Crystal	Space group	Case	Functional	Shear modulus G at small strain [GPa]
GaSb	F-43m	in shear on (001) along [100], other stresses relaxed	r2SCAN	43
Sn	I4_1/amd	A5 (β-Sn) structure, shear system (010)[001], other stress components free to relax	r2SCAN	27.2
BN	P6_3/mmc	layered hexagonal structure, (0001)[1-100] shear, other stresses relaxed	r2SCAN+rVV10	6.2
AlAs	F-43m	in shear on (001) along [100], other stresses relaxed	r2SCAN	58